According to r2SCAN+rVV10, neutral V_Te in orthorhombic Sr9In2As6Te3 (Pmmn, #59) has a change of the net moment by a vacancy of 1.02 μB.
According to r2SCAN+rVV10, neutral V_Se in trigonal LaCdAsSe (P3m1, #156) has a change of the net moment by a vacancy of 0.00 μB.